Simulation summary

## MgLaLuO4 (No. 39), at 4 GPa
r²SCAN results
longest Mg–X distance (X = first-shell neighbor): 2.053 Å
ΔV/V_0: -2.692 %

## Ba2Mg2Sb3 (No. 12), +1% uniaxial strain along [001]
HSE results
longest Mg–X distance (X = first-shell neighbor): 3.035 Å
mean transverse normal strain: -0.215 %